AM05 predicts that YInHf2O7 (space group C2) (remark: doubtful: the cell and its end members may not have kept one structure) has an alloy formation enthalpy from the C2/m parent compounds In₂Hf₂O₇ and Y₂Hf₂O₇ of 2.682 meV atom⁻¹.
SCAN gives a neutral bismuth-on-tellurium antisite (Bi_{Te}) (next to 2 Bi and 1 Sb) in a sheet of BiSbTe₃ (20-atom cell) (remark: doubtful) an E_vac − E_F of 5.33 eV.
BLYP gives a (1 1 0) slab of ordered Ba₀.₅Ca₀.₅Si₂ (space group C222₁, #20) (19.5 Å film) (remark: doubtful: it includes the strain energy of another functional's geometry) a surface formation energy of 0.39 J/m2.
PBEsol gives a hafnium substitutional on tantalum (Hf_{Ta}) in tantalum nitride (TaN) (space group P6̄m2, #187) (under -2.4% of biaxial strain in the (0001) plane, 12.5% Hf) a lattice parameter along the a axis of 2.854 Å, a c of 2.907 Å, an average distance from the dopant site to its 6 nearest neighbors of 2.227 Å and an atomic volume change ΔΩ/Ω_0 of 0.280 %.
PBE predicts that a (1 1 0) slab of MnFe₂Co (space group P4mm, #99) (6.0 Å film) has a DOS near E_F (about ±0.2 eV) of 1.354 states/eV per atom, a spin polarisation in the vicinity of the Fermi level of 0.89 % and a largest single-site spin moment (m_max) of 3.141 μ_B.
PBE+D3(BJ) gives a sheet of rhombohedral SbI3 (space group R-3) (2 layers) an electron affinity χ of 3.92 eV.
PBE gives ordered AlP₀.₂As₀.₈ (space group Imm2, #44) (remark: doubtful) a hole effective mass (harmonic mean over directions) of 0.419 m₀.
PBEsol predicts that Hg substituting for Ga in In3GaAlP5 (space group R3m) (1 in 4) has a lattice parameter along the a axis of 4.040 Å, a c of 49.81 Å, an average distance from the dopant site to its 4 nearest neighbors of 2.541 Å and an atomic volume change ΔΩ/Ω_0 of 0.736 %.
PBEsol predicts that a (0 0 1) slab of Mg₂ZnO₃ (space group Immm, #71) (4.5 Å film) has an electron affinity χ of 3.58 eV.
As measured, SiC (phase not stated) has a density of 3.2 g/cm³ (fiber). PBEsol gives silicon carbide (SiC) (space group P3m1, #156) a lattice parameter along the a axis of 3.087 Å, a c of 7.841 Å, a theoretical density of 3.088 g/cc, a nearest-neighbor distance averaged over all atoms of 1.797 Å and a smallest interatomic separation of 1.604 Å.
PBE gives hcp Pt (space group P63/mmc) a DOS near E_F (about ±0.2 eV) of 1.936 states/eV per atom and a Fermi velocity averaged over the Fermi surface of 3.665 10⁵ m/s.
PBE predicts that a (1 0 0) slab of TaNiSi₂ (space group Pmn2₁, #31) (8.2 Å film) has a calculated energy band gap of 0.00 eV.
LDA predicts that W substituting for Ta in AlTaO4 (space group Pbcn) (1 in 8) has a calculated largest eigenvalue gap in the neighborhood of the Fermi level of 2.617 eV and a calculated gap between the highest occupied and lowest unoccupied levels of 0.000 eV.
PBE predicts that a (1 0 0) slab of HfSnO₄ (space group P2₁/m, #11) (11.3 Å film) has an ionization potential of 6.92 eV.
PBE+D3(BJ) predicts that a two-dimensional structure of 1T-niobium diselenide (space group P3̄m1, #164) (1 layer) has a formation energy from the elements of -0.70 eV atom⁻¹.
PET-MAD-S 1.6 (machine-learned potential) predicts that the (010) surface of HfZrTiN3 (space group Imm2) (6.7 Å film) has a surface formation energy of 1.41 J/m2.